As$_{3}$Ba$_{2}$Br$_{3}$Hf$_{2}$ (P-6m2)
functional: PBEsol
volume: 27 Å³ per atom

O$_{8}$Si$_{3}$Zr (P3), +1.6% [0001] uniaxial strain
functional: r2SCAN
a-axis lattice constant: 5.260 Å
cell length c: 9.287 Å
density: 2.265 g/cc
mean nearest-neighbour distance: 1.643 Å
shortest O nearest-neighbour distance: 1.609 Å
longest O bond length in the first coordination shell: 1.623 Å